formula; symmetry; system; functional; result; experiment
Ba4Cd3Mn2As6 (barium cadmium manganese arsenide); Cmcm; -; PBE; "lattice parameter a 4.638 Å; length of lattice vector b 21.12 Å; lattice constant c 17.05 Å"; -
intermetallic Ag9NiSn3; P31m; -; PBE; "lattice parameter a 8.044 Å; lattice constant c 8.778 Å"; -
antifluorite Rb2Se; Fm-3m; -; r2SCAN; "lattice parameter a 8.052 Å; density ρ 3.179 g cm⁻³; average nearest-neighbor distance ⟨d_NN⟩ 3.487 Å; shortest bond length from Se to its first coordination sphere 3.487 Å; longest Se bond length in the first coordination shell 3.487 Å"; a = 8.01 Å (cubic), density 3.22 g/cm³ (cubic, 298 K)
rock-salt cadmium(II) oxide; -; at 16 GPa; r2SCAN; "lattice parameter a 4.589 Å; density ρ 8.826 g cm⁻³; average nearest-neighbor distance ⟨d_NN⟩ 2.294 Å; shortest bond length from Cd to its first coordination sphere 2.294 Å; longest Cd bond length in the first coordination shell 2.294 Å; volume change -8.360 %"; "CdO (Fm-3m) at ambient pressure: a = 4.695 Å (298 K); CdO (cubic, Fm-3m) at ambient pressure: density 8150 kg/m³ (298 K)"
WTiSi2 (tungsten titanium silicide); Pm; +0.8% uniaxial strain along [100]; PBEsol; "lattice parameter a 4.850 Å; length of lattice vector b 3.992 Å; lattice constant c 11.82 Å; density ρ 8.353 g cm⁻³; average nearest-neighbor distance ⟨d_NN⟩ 2.520 Å; shortest bond length from Si to its first coordination sphere 2.495 Å"; -
ordered ThNBr0.5Cl0.5; P2_1/m; +1.5% biaxial strain in the (001) plane; r2SCAN; "lattice parameter a 7.466 Å; length of lattice vector b 4.156 Å; lattice constant c 8.122 Å; density ρ 8.005 g cm⁻³; average nearest-neighbor distance ⟨d_NN⟩ 2.644 Å; shortest bond length from Br to its first coordination sphere 3.323 Å"; -
wurtzite BP; P63mc; -1% biaxial strain in the (0001) plane; PBE; "lattice parameter a 3.166 Å; lattice constant c 5.309 Å; density ρ 3.010 g cm⁻³; average nearest-neighbor distance ⟨d_NN⟩ 1.948 Å; shortest bond length from P to its first coordination sphere 1.948 Å; longest P bond length in the first coordination shell 1.982 Å"; unstrained BP (sphalerite, F-43m): density 2.89 g/cm³ (300 K, pycnometry)
LAO; Cmcm; -; PBEsol; "lattice parameter a 12.19 Å; length of lattice vector b 7.029 Å; lattice constant c 10.17 Å; density ρ 4.893 g cm⁻³; average nearest-neighbor distance ⟨d_NN⟩ 1.877 Å; shortest Al nearest-neighbor distance 1.743 Å"; LaAlO3 (pseudocubic perovskite, R-3c): density 6.51 g/cm³ (single crystal, 298 K)
ReMoO6 (rhenium molybdenum oxide); P4/mmm; -2% biaxial strain in the (001) plane; LDA; "lattice parameter a 5.187 Å; lattice constant c 3.752 Å; density ρ 6.221 g cm⁻³; average nearest-neighbor distance ⟨d_NN⟩ 1.835 Å; longest Re bond length in the first coordination shell 1.876 Å; lattice strain Δd/d_0 of the (001) planes 0.332 %"; -
La3ScGe3; P-6m2; at 1.5 GPa; LDA; "lattice parameter a 4.571 Å; lattice constant c 10.15 Å; density ρ 6.143 g cm⁻³; average nearest-neighbor distance ⟨d_NN⟩ 2.901 Å; shortest bond length from La to its first coordination sphere 2.977 Å; longest La bond length in the first coordination shell 3.335 Å"; -
Ta2FeC2 (tantalum iron carbide); P4/mbm; -; PBE; "lattice parameter a 5.975 Å; lattice constant c 3.048 Å"; -
ordered Ge1.5Si1.5N4; Imm2; +1.5% biaxial strain in the (100) plane; r2SCAN; "lattice parameter a 5.602 Å; length of lattice vector b 5.739 Å; lattice constant c 8.100 Å; density ρ 5.282 g cm⁻³; average nearest-neighbor distance ⟨d_NN⟩ 1.869 Å; shortest bond length from Si to its first coordination sphere 1.795 Å"; -
ordered Hf0.5Zr0.25Ti0.25N; P2/m; -; PBEsol; "lattice parameter a 5.452 Å; length of lattice vector b 3.157 Å; lattice constant c 5.456 Å; density ρ 10.36 g cm⁻³; average nearest-neighbor distance ⟨d_NN⟩ 2.217 Å; cell angle beta (conventional cell) 109.6 °"; -
AlSb2BiTe5; P3m1; -; rev-vdW-DF2; "lattice parameter a 4.335 Å; lattice constant c 17.35 Å; density ρ 6.571 g cm⁻³; average nearest-neighbor distance ⟨d_NN⟩ 3.041 Å"; -
Y2CdP2Br2; R3m; -0.75% biaxial strain in the (0001) plane; r2SCAN; "lattice parameter a 8.184 Å; lattice constant c 21.13 Å; density ρ 4.162 g cm⁻³; average nearest-neighbor distance ⟨d_NN⟩ 2.658 Å; shortest bond length from P to its first coordination sphere 2.402 Å; longest P bond length in the first coordination shell 2.688 Å"; -
SrZr3O6; R32; at 10 GPa; PBEsol; "lattice parameter a 5.852 Å; lattice constant c 12.43 Å; density ρ 6.182 g cm⁻³; average nearest-neighbor distance ⟨d_NN⟩ 2.081 Å; shortest bond length from O to its first coordination sphere 2.022 Å; longest O bond length in the first coordination shell 2.200 Å"; -